Calculated properties

DFT (r2SCAN) predicts that the (101) surface of Ca3Cu2Al2O5S2 (space group I4/mmm) has a specific surface energy of 1.16 J m-2.
DFT (r2SCAN) gives the (010) face of Zr3GaN (space group No. 63) a specific surface energy of 2.18 J m-2.
DFT (r2SCAN) gives the (101) surface of SrAl2O4 (space group Pnma) a specific surface energy of 1.28 J m-2.
DFT (r2SCAN) predicts that the (10-11) face of Sc3Mo8N16 (space group No. 166) has a specific surface energy of 2.35 J m-2.
DFT (r2SCAN) predicts that the (001) face of BaCoAl4 (space group No. 51) (no spin) has a specific surface energy of 0.70 J m-2.
DFT (r2SCAN) gives the (010) face of Mg3Zn8AlTe12 (space group No. 1) (remark: may be polar) a specific surface energy of 0.38 J m-2.
DFT (r2SCAN) predicts that the (011) surface of Mo2P (space group P21/m) has a specific surface energy of 2.10 J m-2.
DFT (PBEsol) gives the (11-26) face of Co2Ga2SnGe (space group No. 160) (no spin) a specific surface energy of 1.18 J m-2.